| formula | symmetry | case | experiment | theory | remark | result |
|---|---|---|---|---|---|---|
| AlBaPd2 | Pmmn, #59 | (100) slab, 8.6 Å film | - | PBEsol | - | mean nearest-neighbour distance 2.678 Å; height difference between the highest and lowest nuclei in the film 6.916 Å; minimum nearest-neighbour distance 2.477 Å |
| SiSn | Fmmm, #69 | (001) slab, 5.5 Å film, hydrogen-capped | - | SevenNet-0 (machine-learned potential) | - | surface energy γ relative to the bulk crystal and gas-phase H2 0.899 J/m2 |
| InAl3As3Sb | P3m1 | neutral As-on-Sb antisite, 32-atom cell | - | GW (G0W0 from r²SCAN) | - | calculated widest gap in the density of states around E_F 1.424 eV; calculated HOMO-LUMO energy gap ΔE_HL 1.424 eV |
| Ca5GaGe2 | I4/mcm, #140 | point defect Sn_Ga, 1 in 4 | - | PET-MAD-S 1.6 (machine-learned potential) | - | energy of substitution -1.37 eV |
| nickel(II) antimonate | P42/mnm, #136 | - | - | r2SCAN | - | V/N 11.1 A^3/atom |
| rock-salt strontium monoxide | - | point defect Br_O, 1 in 16 | - | MS2 | doubtful: the moment doesn't fit the electron count, so bands are partly filled on this k-mesh | net spin magnetization integrated over the cell 0.778 μ_B; largest local magnetic moment (spin contribution) 0.021 μ_B |
| dilithium carbonate | P63/mmc, #194 | - | Li2CO3 (C2/c): formation enthalpy -290.64 kcal/mol (298.15 K) | PBEsol | - | formation energy -1.81 eV atom⁻¹ |
| Co4MoPt2Ta | Amm2, #38 | neutral point defect Mo_Ta, 32-atom cell | - | PBEsol | - | DOS near E_F (about ±0.4 eV) 0.902 states/eV per atom; electron spin polarization in an energy window around E_F -6.37 %; net spin magnetization integrated over the cell 4.411 μ_B; largest local magnetic moment (spin contribution) 0.404 μ_B |
| CuLa2Mg4Pt | Amm2, #38 | (010) slab, 8.7 Å film | - | r2SCAN | doubtful | DOS near E_F (about ±0.2 eV) 0.644 states/eV per atom |
| Au4Al | I4/m | - | - | rMGGAC | - | DOS near E_F (about ±0.4 eV) 0.259 states/eV per atom |
| IrLaZn11 | P-1, #2 | neutral point defect O_i, 26-atom cell | - | PBEsol | - | DOS near E_F (about ±0.4 eV) 0.354 states/eV per atom |
| NbNiCuAl | F-43m | neutral Al-on-Nb antisite, 32-atom cell, from the pure elements | - | vdW-DF | doubtful: it includes the strain energy of another functional's geometry | formation enthalpy -0.93 eV |
| FeRu2V5 | I4/mmm, #139 | (100) slab, 4.1 Å film | - | HSE06 | - | calculated band gap E_g 0.00 eV |
| FeAl3Si2 | Pbcn | Mn substituting for Fe, 1 in 4 | - | PBEsol | - | DOS near E_F (about ±0.4 eV) 0.298 states/eV per atom |
| FeNi3 | R-3m, #166 | (11-20) slab, 6.2 Å film | - | r2SCAN | - | calculated band gap E_g 0.00 eV |
| AgLaZn2 | Fm-3m, #225 | point defect Sn_Zn, 1 in 16 | - | r2SCAN | - | energy of substitution -0.34 eV |